[HSE06] wurtzite GaN [#186], W interstitial defect, charge +2, spin 1, about Cs symmetry, nucleus: W with 4 N at 1.96 to 2.54 Å and 1 Ga at 2.38 Å, part of the defect and with the most spin (remark: transition-metal guests' couplings missed their lab check; the orbital term is left out, and may be large; the isotropic part lacks core polarization; in a test radical the isotropic part was over 25% off the all-electron value): b(¹⁸³W) (hyperfine tensor with A∥ = a + 2b) = 14.0 MHz
[r²SCAN molecular dynamics] β-Si3N4(0001) with F and NH coverages of 6.0 and 6.0 nm⁻², one impact of a neutral 50 eV Ar atom, 0° off-normal, 0 K slab, initial line of flight 0.15 Å from H (0.7 Å above z = 0) and 0.52 Å from N (0.2 Å below), depth z positive into the slab from the outermost host atom (remark: one trajectory, not a mean): change in potential energy ΔU at t = 24.1 fs = 17.47 eV, change in potential energy ΔU at t = 31.7 fs = 21.66 eV, change in potential energy ΔU at t = 76.2 fs = 31.71 eV, change in potential energy ΔU at t = 139 fs = 23.61 eV, change in potential energy ΔU at t = 185.4 fs = 16.87 eV, change in potential energy ΔU at t = 212.6 fs = 15.13 eV
[optB88-vdW//rev-vdW-DF2] CH2C(C)CH2 adsorbed on Al/Cu-terminated η2-CuAl(001) (axes b < c < a) (remark: the same calculation in rev-vdW-DF2 missed its lab check): formation energy (reference species: CH4(g), H2(g)) = 4.10 eV
[LDA] Ba-doped antipolar orthorhombic Pbca Hf0.5Zr0.5O2 with 3.12% Ba on the cation sites and 1.56% charge-compensating O vacancies on the O sites, in-plane lattice fixed to the polar phase's (111) plane at -1% biaxial strain, most stable orientation of this phase, one Zr16Hf15BaO63 special quasirandom structure (remark: not checked against measurements): theoretical band gap E_g (counting any defect levels) = 3.89 eV
[rev-vdW-DF2] N2H4* on CH2CHCH2-precovered Ir(211), 1.8 CH2CHCH2 nm⁻², lateral cell area: 1.09 nm²: nearest-neighbour N_ads–Ir_surf distance = 2.16 Å, longest nitrogen-hydrogen bond length in the adsorbate = 1.05 Å, intra-adsorbate N–N bond length = 1.47 Å
[r²SCAN+rVV10] tetragonal HfO2 in P42/nmc with Y at 12.5% and Ti at 6.25% of the cation sites and O vacancies at 3.12% of the O sites for charge neutrality, σ = 0, single SQS configuration, Hf26Y4Ti2O62 (remark: the tetragonal cell is distorted, and is tetragonal only on average): mean bond length of titanium atoms = 1.909 Å
[HISS] monoclinic ZrO2 [P21/c], N on O's site, on the O site with 3 Zr neighbours at a mean 2.09 Å, net spin 0 μB at charge +1 and 1 μB at charge 0 (remark: one charge is never the lowest (negative U); this method missed its lab check): ε(+/0) − E_v = 2.42 eV, E_c − ε(+/0) = 3.72 eV
[rev-vdW-DF2//r²SCAN+rVV10] low-cristobalite SiO2(101) with 4.9 single silanol groups per square nanometre, reaction O-BiCl2* + Sb(SiMe3)3 → O-BiCl(Sb(SiMe3)2)* + SiMe3Cl (ligand swap with a co-reactant; following O-H* + BiCl3 → O-BiCl2* + HCl; the grafted Bi is bonded to one O of the surface), lateral cell area of 1.63 nm² (remark: not checked against measurements): activation energy from the adsorbed state = 0.88 eV, energy of the transition state above the separated reactants = -0.16 eV, backward barrier from the adsorbed products = 0.93 eV, overall energy barrier including desorption (largest rise from any state to a later one) = 0.88 eV